DFT results

When Cu₂CeSiGe [I4mm] (biaxially strained by +1.6% in the (100) plane) is calculated with LDA (remark: doubtful), the density of states N(E) averaged over approximately E_F ± 0.2 eV is 1.189 states/eV per atom and the spin polarization around the Fermi energy is 62.79 %.
We ran PBE on HgCdSe₂ [P4̄m2] (biaxially strained by +0.5% in the (001) plane) and found that its unit cell dimension a is 4.435 Å, its lattice parameter c is 6.169 Å, its ρ_calc is 6.444 g/cm³, its average nearest-neighbour interatomic distance is 2.695 Å, its shortest Se–X distance (X in the first shell) is 2.689 Å and its maximum first-shell Se–neighbour separation r_max is 2.714 Å.
We ran PBE on Nb₃Si₃C₅ [Cm] (remark: doubtful: it includes the strain energy of another functional's geometry) and found that its E_f is 0.06 eV/atom.
When Ti₂SrBaO₆ [Pmm2] is calculated with HSE06, the calculated bandgap energy is 3.32 eV. Measurements on Ba0.5Sr0.5TiO3 (alloy, Pm-3m) find an optical gap of 3.05 eV (film, spin-coated at 5500 rpm on Si(100), annealed 850 C, reflectance Tauc plot).
We ran r²SCAN on ScGe₂SbTe₅ [P3m1] (remark: doubtful: it includes the strain energy of another functional's geometry) and found that its E_f is -0.43 eV/atom.
We ran PET-MAD-S 1.6 (machine-learned potential) on Sn₃Si₅ [Cm] and found that its volume per atom is 25.2 Å³ per atom.
When Ta2NbN3 [Pmm2] is calculated with PBEsol, the maximum first-shell Ta–neighbour separation r_max is 2.155 Å.
When GaSb is calculated with r²SCAN+D4, the K_0 is 54 GPa. Experiment gives GaSb (F-43m) a bulk modulus of 57.92 GPa.
We ran EAM (force field) on NiCoPd₂ [P3m1] and found that its shear modulus (VRH average) is 52.63 GPa, its Young's modulus (Voigt–Reuss–Hill average) is 142.8 GPa, its elastic stiffness constant C11 is 253.7 GPa, its elastic stiffness constant C12 is 149.4 GPa, its elastic stiffness constant C13 is 110.6 GPa and its elastic stiffness constant C33 is 253.5 GPa.
When Be₂MgAs₂ [P3̄m1] is calculated with r²SCAN+D4, the minimum optical phonon frequency ω_min at the Γ point (imaginary modes negative) is 105.4 cm⁻¹, the mean high-frequency relative permittivity is 9.366, the directionally averaged long-wavelength refractive index is 3.060 and the birefringence n_∥ − n_⊥ relative to the optic axis is 0.017.
When CrW₄ [R3̄m] (biaxially strained by -3% in the (112̄0) plane) is calculated with PBEsol, the density of states N(E) averaged over approximately E_F ± 0.2 eV is 0.553 states/eV per atom, the strain energy is 49.12 meV per atom and the mean in-plane stress (negative in compression) is -18.54 GPa.
We ran HSE06 on LiBiTi2O6 [R3] (-2% biaxial strain in the (0001) plane) and found that its calculated smallest valence-to-conduction band gap at the same k-point is 4.191 eV.
We ran Stillinger-Weber (force field) on HgCdSSe [Pmm2] and found that its volume per atom is 26.4 Å³ per atom.
When AlInCu₂Te₄ [I4̄] ([110] axis strained by +2.4%, remaining dimensions unchanged) is calculated with PBEsol, the average nearest-neighbour interatomic distance is 2.611 Å, the shortest Te–X distance (X in the first shell) is 2.565 Å and the maximum first-shell Te–neighbour separation r_max is 2.824 Å.
We ran r²SCAN on Al₃InAsSb₃ [Cm] and found that its average electron effective mass is 0.12 mₑ.
When PtMg2 [Fm-3m] is calculated with MACE-MPA-0 (machine-learned potential), the K_0 is 65 GPa.